DFT results

Task: estimate the vdW-DF2 result for 1,2,4-triazole adsorbed on bare TiN(100) (non-dissociative adsorption, θ = 0.86 nm⁻²).
Answer: shortest interfacial N-Ti bond, adsorbate N to substrate Ti 2.31 Å